Ti2RhIr5 [Pbam]; r²SCAN; field gradient Vzz (Ti): -0.20 ×10²¹ V/m²; field gradient's asymmetry (Ti): 0.70; quadrupole coupling size (Ti): 1.16 MHz; highest NQR line (Ti): 0.237 MHz; field gradient Vzz (Rh): -2.28 ×10²¹ V/m²; field gradient's asymmetry (Rh): 0.35
Ba6RhPdAg2 [P2_1/c]; r²SCAN; field gradient Vzz (Rh): -0.99 ×10²¹ V/m²; field gradient's asymmetry (Rh): 0.75; field gradient Vzz (Pd): -1.55 ×10²¹ V/m²; field gradient's asymmetry (Pd): 0.37; quadrupole coupling size (Pd): 24.8 MHz; highest NQR line (Pd): 7.24 MHz
Sc3PdAu2 [P4/mmm]; r²SCAN; field gradient Vzz (Pd): -0.44 ×10²¹ V/m²; field gradient's asymmetry (Pd): 0.00; quadrupole coupling size (Pd): 6.96 MHz; highest NQR line (Pd): 2.09 MHz
Zr5Ge3P [P6_3/mcm]; r²SCAN; field gradient Vzz (Ge): 7.58 ×10²¹ V/m²; field gradient's asymmetry (Ge): 0.79; quadrupole coupling size (Ge): 35.9 MHz; highest NQR line (Ge): 5.67 MHz; field gradient Vzz (P): 3.71 ×10²¹ V/m²; field gradient's asymmetry (P): 0.00
NaCaMnO4 [Cmcm]; r²SCAN+U; field gradient Vzz (Na): -1.34 ×10²¹ V/m²; field gradient's asymmetry (Na): 0.53; quadrupole coupling size (Na): 3.38 MHz; highest NQR line (Na): 1.77 MHz; field gradient Vzz (Ca): 1.41 ×10²¹ V/m²; field gradient's asymmetry (Ca): 0.08
Fr2NbIBr5 [I4mm]; r²SCAN+rVV10; field gradient Vzz (I): 28.1 ×10²¹ V/m²; field gradient's asymmetry (I): 0.42; quadrupole coupling size (I): 468 MHz; highest NQR line (I): 136 MHz
CrPd2Ag [P4/mmm]; r²SCAN; field gradient Vzz (Cr): 0.05 ×10²¹ V/m²; field gradient's asymmetry (Cr): 0.00; quadrupole coupling size (Cr): 0.168 MHz; highest NQR line (Cr): 0.084 MHz; field gradient Vzz (Pd): -5.34 ×10²¹ V/m²; field gradient's asymmetry (Pd): 0.42
Nb5Mo [Cmmm]; r²SCAN; field gradient Vzz (Mo): 0.76 ×10²¹ V/m²; field gradient's asymmetry (Mo): 0.73; quadrupole coupling size (Mo): 0.402 MHz; highest NQR line (Mo): 0.111 MHz
PtGe4 [P4/nbm]; r²SCAN; field gradient Vzz (Ge): -3.41 ×10²¹ V/m²; field gradient's asymmetry (Ge): 0.39; quadrupole coupling size (Ge): 16.2 MHz; highest NQR line (Ge): 2.66 MHz
TeS2O8 [C2/m]; r²SCAN+rVV10; field gradient Vzz (Te): 12.1 ×10²¹ V/m²; field gradient's asymmetry (Te): 0.62; field gradient Vzz (S): -4.76 ×10²¹ V/m²; field gradient's asymmetry (S): 0.12; quadrupole coupling size (S): 7.99 MHz; highest NQR line (S): 4.00 MHz
Sc2Rh3Al [P4/mmm]; r²SCAN; field gradient Vzz (Sc): 0.10 ×10²¹ V/m²; field gradient's asymmetry (Sc): 0.00; quadrupole coupling size (Sc): 0.552 MHz; highest NQR line (Sc): 0.118 MHz; field gradient Vzz (Al): -0.91 ×10²¹ V/m²; field gradient's asymmetry (Al): 0.00
Na2AgAs [Cmcm]; r²SCAN; field gradient Vzz (Na): -0.64 ×10²¹ V/m²; field gradient's asymmetry (Na): 0.34; quadrupole coupling size (Na): 1.60 MHz; highest NQR line (Na): 0.816 MHz; field gradient Vzz (Ag): -19.7 ×10²¹ V/m²; field gradient's asymmetry (Ag): 0.37
Y10NiZn3 [P63/mmc]; r²SCAN; field gradient Vzz (Ni): 10.2 ×10²¹ V/m²; field gradient's asymmetry (Ni): 0.00; quadrupole coupling size (Ni): 39.9 MHz; highest NQR line (Ni): 19.9 MHz; field gradient Vzz (Zn): 3.35 ×10²¹ V/m²; field gradient's asymmetry (Zn): 0.29
AgBiSnS3 [P2_1/m]; r²SCAN+rVV10; field gradient Vzz (Sn): 6.49 ×10²¹ V/m²; field gradient's asymmetry (Sn): 0.17
Cu2(OH)3Cl [P21/c]; r²SCAN+U; field gradient Vzz (Cl): 2.55 ×10²¹ V/m²; field gradient's asymmetry (Cl): 0.54; quadrupole coupling size (Cl): 5.04 MHz; highest NQR line (Cl): 2.64 MHz
Rb2SrSnO4 [I-4]; r²SCAN; field gradient Vzz (O): 8.25 ×10²¹ V/m²; field gradient's asymmetry (O): 0.37; quadrupole coupling size (O): 5.11 MHz; highest NQR line (O): 1.49 MHz
Mg4ZnSn [R-3m]; r²SCAN; field gradient Vzz (Zn): -2.33 ×10²¹ V/m²; field gradient's asymmetry (Zn): 0.00; quadrupole coupling size (Zn): 6.88 MHz; highest NQR line (Zn): 2.06 MHz; field gradient Vzz (Sn): 9.97 ×10²¹ V/m²; field gradient's asymmetry (Sn): 0.00
Sc2Nb3Ge4 [Pnma]; r²SCAN; field gradient Vzz (Sc): -0.94 ×10²¹ V/m²; field gradient's asymmetry (Sc): 0.71; quadrupole coupling size (Sc): 5.02 MHz; highest NQR line (Sc): 1.02 MHz
Cs2KBi2Br9 [P-3m1]; r²SCAN+rVV10; field gradient Vzz (Cs): 1.10 ×10²¹ V/m²; field gradient's asymmetry (Cs): 0.00; quadrupole coupling size (Cs): 0.092 MHz; highest NQR line (Cs): 0.020 MHz; field gradient Vzz (K): -0.085 ×10²¹ V/m²; field gradient's asymmetry (K): 0.00
Ba4SnP [C2/c]; r²SCAN; field gradient Vzz (Sn): 4.96 ×10²¹ V/m²; field gradient's asymmetry (Sn): 0.77; field gradient Vzz (P): 1.57 ×10²¹ V/m²; field gradient's asymmetry (P): 0.36
CaNiSi [P2_1/c]; r²SCAN; field gradient Vzz (Ca): -1.14 ×10²¹ V/m²; field gradient's asymmetry (Ca): 0.36; quadrupole coupling size (Ca): 1.13 MHz; highest NQR line (Ca): 0.239 MHz; field gradient Vzz (Ni): -2.06 ×10²¹ V/m²; field gradient's asymmetry (Ni): 0.77
ScHfN [P3m1]; r²SCAN; field gradient Vzz (Sc): -1.58 ×10²¹ V/m²; field gradient's asymmetry (Sc): 0.00; quadrupole coupling size (Sc): 8.43 MHz; highest NQR line (Sc): 1.81 MHz; field gradient Vzz (Hf): 9.48 ×10²¹ V/m²; field gradient's asymmetry (Hf): 0.00
spinel MgRh2O4; r²SCAN; field gradient Vzz (Mg): 0.00 ×10²¹ V/m²; field gradient Vzz (Rh): -2.59 ×10²¹ V/m²; field gradient's asymmetry (Rh): 0.00; field gradient Vzz (O): -2.05 ×10²¹ V/m²; field gradient's asymmetry (O): 0.00; quadrupole coupling size (O): 1.27 MHz
LiTl2MgCl5 [Cmc21]; r²SCAN+rVV10; field gradient Vzz (Li): 0.104 ×10²¹ V/m²; field gradient's asymmetry (Li): 0.61; quadrupole coupling size (Li): 0.100 MHz; highest NQR line (Li): 0.053 MHz; field gradient Vzz (Mg): 0.65 ×10²¹ V/m²; field gradient's asymmetry (Mg): 0.95
Cu2TiIn [P6_3/mmc]; r²SCAN; field gradient Vzz (Cu): -0.98 ×10²¹ V/m²; field gradient's asymmetry (Cu): 0.00; quadrupole coupling size (Cu): 5.20 MHz; highest NQR line (Cu): 2.60 MHz; field gradient Vzz (Ti): -1.44 ×10²¹ V/m²; field gradient's asymmetry (Ti): 0.00
BaSiP2 [I-42d]; r²SCAN+rVV10; field gradient Vzz (P): 6.23 ×10²¹ V/m²; field gradient's asymmetry (P): 0.50
Ba8RhPdAg2 [P2/m]; r²SCAN; field gradient Vzz (Rh): -2.72 ×10²¹ V/m²; field gradient's asymmetry (Rh): 0.25; field gradient Vzz (Pd): -4.10 ×10²¹ V/m²; field gradient's asymmetry (Pd): 0.10; quadrupole coupling size (Pd): 65.5 MHz; highest NQR line (Pd): 19.6 MHz
Ag3GaAl3 [P6_3/m]; r²SCAN; field gradient Vzz (Al): 0.84 ×10²¹ V/m²; field gradient's asymmetry (Al): 0.31; quadrupole coupling size (Al): 2.97 MHz; highest NQR line (Al): 0.875 MHz
Zr6C2NS3 [C2/m]; r²SCAN; field gradient Vzz (C): 0.27 ×10²¹ V/m²; field gradient's asymmetry (C): 0.00; field gradient Vzz (N): 0.34 ×10²¹ V/m²; field gradient's asymmetry (N): 0.07; quadrupole coupling size (N): 0.168 MHz; highest NQR line (N): 0.129 MHz
CaCo6Ge6 [Immm]; r²SCAN; field gradient Vzz (Ca): -1.23 ×10²¹ V/m²; field gradient's asymmetry (Ca): 0.40; quadrupole coupling size (Ca): 1.21 MHz; highest NQR line (Ca): 0.255 MHz
PrPtSn [P-62m]; r²SCAN; field gradient Vzz (Sn): 8.26 ×10²¹ V/m²; field gradient's asymmetry (Sn): 0.21
FeNi2Zn [Pmmm]; r²SCAN; field gradient Vzz (Zn): 1.51 ×10²¹ V/m²; field gradient's asymmetry (Zn): 0.37; quadrupole coupling size (Zn): 4.44 MHz; highest NQR line (Zn): 1.30 MHz